First-principles data

At the MS1 level, V₆CrGe in Pm3̄, No. 200 shows an electronic DOS in a window of about ±0.2 eV centered on the Fermi energy of 0.793 states/eV per atom.